Simulation summary

SevenNet-0 (machine-learned potential) run on orthorhombic perovskite BaTiO₃, +2% uniaxial strain along [010] finished: energy difference ΔE with respect to the unstrained lattice = 2.130 meV per atom, longitudinal stress in uniaxial tension (+) or compression (−) = 2.394 GPa
SevenNet-l3i5 (machine-learned potential) run on BaCaAl7Ga [P2], -2% biaxial strain in the (010) plane finished: energy difference ΔE with respect to the unstrained lattice = 3.970 meV per atom, half-trace of the in-plane stress tensor (compression negative) = -1.409 GPa
GGA-PBEsol run on Sn₂Ge₃Se₃Te₂ [R3m, No. 160], +2.4% uniaxial strain along [010] finished: energy difference ΔE with respect to the unstrained lattice = 2.985 meV per atom, longitudinal stress in uniaxial tension (+) or compression (−) = 1.606 GPa
SevenNet-l3i5 (machine-learned potential) run on plattnerite (PbO₂), -2% uniaxial strain along [001] finished: energy difference ΔE with respect to the unstrained lattice = 2.761 meV per atom, longitudinal stress in uniaxial tension (+) or compression (−) = -3.032 GPa
GGA-PBE run on BiGe₂SbS₅, ultrathin sheet, +1.5% biaxial strain in its plane finished: energy difference ΔE with respect to the unstrained lattice = 3.459 meV per atom, mean in-plane stress (σ_xx + σ_yy)/2 (negative in compression) = 2.419 N/m
Tersoff (force field) run on alpha-BeO, -1% biaxial strain in the (0001) plane finished: energy difference ΔE with respect to the unstrained lattice = 2.581 meV per atom, half-trace of the in-plane stress tensor (compression negative) = -5.670 GPa
PET-MAD-S 1.6 (machine-learned potential) run on MgZnTi₂O₆ [R3, No. 146], +1% biaxial strain in the (0001) plane, other dimensions held finished: energy difference ΔE with respect to the unstrained lattice = 2.889 meV per atom, half-trace of the in-plane stress tensor (compression negative) = 4.424 GPa
PBE+D3(BJ) run on HgO [P3221], +1.5% biaxial strain in the (0001) plane finished: energy difference ΔE with respect to the unstrained lattice = 0.974 meV per atom, half-trace of the in-plane stress tensor (compression negative) = 0.753 GPa